DFT results

crystal & space group & system & method & spin-up minus spin-down electron count in the atom's Voronoi cell [electrons] \\
\hline
monoclinic HfO2 & No. 14 & niobium-for-hafnium substitution, charge 0, spin 1/2, about C1 symmetry, nucleus: Hf with 7 O at 2.04 to 2.24 Å, 3.41 Å from the atom with the most spin & r2SCAN on HSE06 geometries & 0.008 \\
4H-SiC & P63mc & S on Si's site, 4H polytype, charge -1, spin 1/2, on the quasi-cubic site of Si, about Cs symmetry, nucleus: C with 4 Si at 1.88 to 1.90 Å, 5.39 Å from the atom with the most spin, mean of 2 alike & r2SCAN on HSE06 geometries & 0.008 \\